Crystal	Symmetry	Case	Method	Remark	Result
hexagonal GeTiO4	P6_3mc	-	r2SCAN	-	lattice constant a 5.764 Å; lattice constant c 9.400 Å; density 2.265 g/cm³; mean distance to the nearest neighbour 1.743 Å
hexagonal V2W3N5	P-6m2	-1.2% uniaxial deformation along [0001]	PBE	-	lattice constant a 2.839 Å; lattice constant c 13.85 Å; density 12.43 g/cm³; mean distance to the nearest neighbour 2.133 Å; shortest distance from V to its first shell of neighbours 2.088 Å; longest distance from V to its first shell of neighbours 2.107 Å
tetragonal InAl2N2As	I-4m2	-	LDA	-	energy of formation -0.5 eV/atom
SiWO5	Pm	-	PBE	doubtful	mean electron mass 2.37 m_e
Cs2IBr	Fm-3m	-	SevenNet-0 (machine-learned potential)	without LO-TO splitting	top optical phonon 51 cm-1
TaPF	Cmmm	-	PW91	-	energy of formation -1.1 eV/atom
monoclinic Pt5AgCu3Al3	P2/m	-	MACE-MPA-0 (machine-learned potential)	-	shear modulus (Hill average) 69.63 GPa; Young's modulus (Hill average) 185.3 GPa; Poisson's ratio (Hill average) 0.330; longitudinal speed of sound in a polycrystal 4.575 km/s; transverse speed of sound in a polycrystal 2.303 km/s; elastic Debye temperature 316.9 K
trigonal Mo2S2SeTe	P3m1	-3% isotropic strain within the (0001) plane	PBE+D3(BJ)	without LO-TO splitting	top optical phonon 440 cm-1